[r2SCAN+rVV10] OH-terminated m-HfO2(-111) (terminal OH: 2.3 nm⁻², bridging OH: 2.3 nm⁻²), O atom (in MoO2; bonded to Mo, and to Hf of the surface) of the adsorbed product of the step O-H* + O-MoO2Cl* → (O)2MoO2* + HCl (earlier: MoO2Cl2 binds at O-H and loses Cl as HCl), surface coverage 0.76 nm⁻² (remark: the product may have lower forms): O–Mo bond length = 1.83 Å, O(adsorbate)-Hf(surface) bond distance = 2.09 Å, height above the topmost non-hydrogen atom of the adsorbate-free surface = 0.5 Å